B3LYP-D4/C-PCM with no outer waters gives the [LaF3(OH)(H2O)3]⁻ anion in water (distorted capped trigonal prismatic, singlet) a shortest bond length from La to F of 2.306 Å, a longest bond length from La to F of 2.373 Å, a bond length from La to hydroxide of 2.533 Å, a shortest bond length from La to water of 2.858 Å and a longest bond length from La to water of 2.963 Å.